Simulation summary

[DFT (PBEsol)] ZnCuMo2O8 in P-1 (remark: doubtful): b = 6.007 Å, lattice constant c = 6.096 Å
[r2SCAN meta-GGA] NaH2S2O4 in C2 (remark: doubtful): b = 6.335 Å
[r2SCAN meta-GGA] CrMnO4 in Cmcm, In_{Cr}, 1-in-6 replacement (remark: not the ground state; doubtful): b = 8.106 Å, lattice constant c = 6.312 Å, atomic volume change ΔΩ/Ω_0 = -1.310 %
[DFT (PBEsol)] copper(II) molybdate in C2/c (remark: doubtful): b = 6.255 Å
[r2SCAN meta-GGA] orthorhombic vanadium(V) oxide in Pmmn, H_{O} (1-fold site), 5% H-doped (remark: doubtful): b = 11.55 Å, lattice constant c = 4.286 Å, mean separation between the doped site and its nearest neighbour (NN) = 1.607 Å, atomic volume change ΔΩ/Ω_0 = -1.284 %
[r²SCAN+D3(BJ)] OsOF3 in Cmcm: b = 5.392 Å, lattice constant c = 5.348 Å, density = 7.526 g/cm^3, average nearest-neighbor distance = 1.874 Å, mean interlayer distance = 4.028 Å
[r2SCAN meta-GGA] Ga4C3 in C2/m (remark: doubtful: a label or description may not fit the structure that was computed): b = 3.376 Å, lattice constant c = 8.985 Å
[r²SCAN+D3(BJ)] Hf3ZrS8 in C2/m, As_{S} (site 4 of 4), 12.5% As-doped: b = 3.602 Å, lattice constant c = 6.354 Å, avg. dopant–NN distance (3 neighbors) = 2.707 Å, atomic volume change ΔΩ/Ω_0 = -0.030 %
[r2SCAN meta-GGA] Ge3C4 in Cm, Ga_{Ge} (site 4 of 6), 1-in-18 replacement: b = 2.703 Å, lattice constant c = 10.72 Å, atomic volume change ΔΩ/Ω_0 = -0.001 %
[r2SCAN meta-GGA] thortveitite-type indium germanate, Se_{Ge}, 1-in-8 replacement: b = 8.841 Å, lattice constant c = 5.009 Å, avg. dopant–NN distance (4 neighbors) = 1.854 Å, atomic volume change ΔΩ/Ω_0 = 0.116 %
[r2SCAN meta-GGA] calcium titanium oxide in Imma, Se_{O} (4-fold site), 1-in-24 replacement (remark: doubtful): b = 7.766 Å, atomic volume change ΔΩ/Ω_0 = 5.509 %
[r2SCAN meta-GGA] Ca5In2 in C2/c, Hg_{In}, 1-in-8 replacement: b = 16.15 Å, lattice constant c = 7.216 Å, avg. dopant–NN distance (10 neighbors) = 3.431 Å, atomic volume change ΔΩ/Ω_0 = -0.461 %
[HSE06 hybrid DFT] CsLiCu2Br4 in I222 (remark: doubtful: two programs disagree under PBEsol): b = 8.686 Å
[DFT (PBEsol)] magnesium metavanadate in C2/m, H_{O} (2-fold site), 1-in-36 replacement: b = 3.513 Å